According to r2SCAN+rVV10, Hf5CrN6 in C2/m (remark: not the ground state) has a net spin moment of 0.22 μB/atom.

At the optB86b-vdW level, Nb7Cr in I4/mmm, no. 139 shows a volume per atom of 17.2 Å3/atom.